Formula; Space group; System; Functional; Remark; Result
non-polar orthorhombic (Pbcn) Hf0.5Zr0.5O2 with Bi on 12.5% of the cation sites and compensating vacancies on 3.12% of the O sites; -; stress-free, one quasi-random Hf14Zr14Bi4O62 cell; HSE06 on r2SCAN+rVV10 geometries; not checked against measurements; E − E_Pca2_1 4.2 meV per formula unit
gaseous BH3(NCMe); -; name: (acetonitrile)trihydridoboron; ωB97M-V//ωB97X-D3(BJ); -; "H 1s contribution to the orbital from which the electron is removed in vertical ionisation 49 %; B 2p contribution to the orbital from which the electron is removed in vertical ionisation 35 %; C 2p contribution to the orbital from which the electron is removed in vertical ionisation 9 %; vacated-MO fraction outside the free atoms' occupied AO shells (vertical ionization) 5 %; r_rms of the orbital vacated on vertical ionisation 1.6 Å"
CH₂CHCHCH₂O + O → CH₂CHCCH₂O + OH reaction with all species adsorbed on Ru(101̄1); -; -; harmonic transition-state theory on optB88-vdW//rev-vdW-DF2; the same calculation in rev-vdW-DF2 missed its lab check on barriers; "log10(kf/s⁻¹) at 200 °C, per site at unit coverages 1.6; log10(kf/s⁻¹) at 300 °C, per site at unit coverages 3.7; log10(kf/s⁻¹) at 400 °C, per site at unit coverages 5.2; log10 kb (s⁻¹ per site, unit coverages) at 300 °C 4.5"
gas-phase dissociative electron attachment e⁻ + MoO2(OiPr) → MoO(OiPr) + O⁻; -; -; PBE0-D3(BJ)//ωB97X-D3(BJ); not checked against measurements; thermochemical onset at 0 K 4.79 eV
disilicon dinitride oxide; Cmc2₁; O_N-Hᵢ, charge +1, spin 1/2, about C1 symmetry, nucleus: H with 2 O at 2.34 to 2.42 Å and 2 N at 2.52 to 2.53 Å, part of the defect and with the most spin; PBEsol on HSE06 geometries; this charge is never the stable one; "isotropic component of the ¹H hyperfine tensor 1315 MHz; ¹H anisotropic hyperfine constant b (A∥ = a + 2b) 1.08 MHz; Voronoi spin population of the atom 0.819 electrons"
elemental silicon-I; -; Pt_Si, charge -1, spin 1/2, about C1 symmetry, nucleus: Si with 4 Si at 2.35 to 2.38 Å, 3.76 Å from the atom with the most spin; HSE; "not the lowest state that a search found; the ground state is unsure; rough, as it's sensitive to the k-mesh; the isotropic part lacks core polarization"; "²⁹Si principal hyperfine coupling constant (smallest in magnitude) -25.1 MHz; intermediate-magnitude principal value of the ²⁹Si hyperfine tensor -25.8 MHz; ²⁹Si principal hyperfine coupling constant of largest magnitude -35.0 MHz"
single N atom inserted into amorphous Ta₂N; -; in one cell, at the most stable site, with nearby atoms Ta 2.10, Ta 2.11, Ta 2.15, Ta 2.17, Ta 2.20, Ta 2.22 Å away, without zero-point energy; PBEsol on rescaled r2SCAN geometries; "not checked against measurements; a learned potential made the glass"; solution energy per atom at the energetically most favourable site, relative to N₂(g) -2.74 eV
a free-standing (101) film of 8 cation layers cut from polar orthorhombic (Pca21) Hf0.5Zr0.5O2; -; polar axis c, Hf and Zr in alternate planes, with 1 H2O taken up on each face and 1 × (H⁺ taken off on the positive face and H⁺ added on the negative face) per 37 Å² cell; HSE06 on r2SCAN+rVV10 geometries; "this method missed its lab check; sensitive to the arrangement of H; the k-mesh can miss a band edge"; "ionization energy (IE) from the bulk VBM at the face with positive polarization charge 7.00 eV; bulk-based ionization potential (IP) of the negative polar face 7.26 eV"
gaseous TiCl3(PH3); -; name: trichloro(phosphine)titanium; ωB97M-V//ωB97X-D3(BJ); not checked against measurements; adiabatic IP 7.71 eV
gaseous ZnEtF; -; name: ethylfluorozinc; ωB97M-V//ωB97X-D3(BJ); "not checked against measurements; the ion is at best metastable; a dipole-bound anion wouldn't show in this basis"; adiabatic electron affinity -0.03 eV
gas-phase dissociative electron attachment e⁻ + Si(OEt)2 → Si(OEt) + OEt⁻; -; -; PBE0-D3(BJ)//ωB97X-D3(BJ); not checked against measurements; thermochemical onset at 0 K 3.04 eV
dissociative electron ionisation of an isolated GeBr₂I₂ molecule into GeBrI₂⁺, atomic bromine and 2 outgoing electrons; -; -; ωB97M-V//ωB97X-D3(BJ); not checked against measurements; thermochemical onset at 0 K 10.68 eV